r2SCAN+rVV10 predicts that tricarbonyl(2,3-dimethylbutadiene)ruthenium adsorbed on bare monoclinic WO3(001) (coverage 0.92 per nm², intact) has a deformation energy of the surface of 0.11 eV, a ΔE_def of the adsorbate of 0.05 eV, an interaction energy of the deformed adsorbate and surface of -1.22 eV and an E_ads,nl (nonlocal dispersion part of the adsorption energy) of -0.58 eV.